K2Ti2F4BrCl3 (I4mm) by LDA (remark: doubtful: it includes the strain energy of another functional's geometry) -> energy of mixing from KTiF2Cl2 and KTiF2Br2 in the P4/mmm structure 2.260 meV/atom